Calculated properties

Within HSE06-D3(BJ)//r2SCAN+rVV10, the reaction GeH4 → GeH3* + H* (with the H going to the surface's N or O, opening one of the surface's Si-N bonds) on amorphous Si₂N₂O functionalized with NH₂ at 1.7/nm², OH at 3.4/nm² and NH at 3.4/nm² (simulation cell cross-section 1.18 nm²) (remark: r2SCAN+rVV10 missed its lab check on barriers; an unconfirmed saddle; its edge-sharing tetrahedra may be unusually reactive; one patch of a glass that a learned potential made; the slab has a lower form) is found to have an E_TS − E_IS, with the adsorbed state as initial state (IS) of 1.75 eV and a ΔE_TS (vs. separated reactants) of 1.40 eV.